Simulation summary

* trigonal BaRuPtO6 (P-31c): PBEsol+DMFT maximum PM-phase persistent d-shell moment 1.617 Bohr magnetons, largest instantaneous d-shell magnetic moment 2.191 Bohr magnetons
* tetragonal FePdNi6 (P4/mmm): PBEsol+DMFT maximum PM-phase persistent d-shell moment 2.574 Bohr magnetons, largest instantaneous d-shell magnetic moment 2.791 Bohr magnetons
* cubic CdNi3O4 (Pm-3n): PBEsol+DMFT maximum PM-phase persistent d-shell moment 1.805 Bohr magnetons, largest instantaneous d-shell magnetic moment 1.863 Bohr magnetons
* CaYCo2Si (Imm2): PBEsol+DMFT maximum PM-phase persistent d-shell moment 0.205 Bohr magnetons, largest instantaneous d-shell magnetic moment 1.373 Bohr magnetons, quasiparticle mass enhancement 1.295
* tetragonal VMn8 (I4/mmm): PBEsol+DMFT maximum PM-phase persistent d-shell moment 1.179 Bohr magnetons, largest instantaneous d-shell magnetic moment 2.270 Bohr magnetons, quasiparticle mass enhancement 2.163
* orthorhombic W5Co (Cmmm), -1.5% uniaxial strain along [100]: PBEsol+DMFT maximum PM-phase persistent d-shell moment 1.041 Bohr magnetons, largest instantaneous d-shell magnetic moment 1.670 Bohr magnetons, quasiparticle mass enhancement 2.143
* orthorhombic Sc2Mn4SiGeC2 (Amm2), +2.25% shear strain between [100] and [001]: PBEsol+DMFT maximum PM-phase persistent d-shell moment 1.108 Bohr magnetons, largest instantaneous d-shell magnetic moment 2.200 Bohr magnetons, quasiparticle mass enhancement 2.342
* tetragonal V4FeSe4 (I4/m), on the lattice of V4FeS4: PBEsol+DMFT maximum PM-phase persistent d-shell moment 2.235 Bohr magnetons, largest instantaneous d-shell magnetic moment 2.590 Bohr magnetons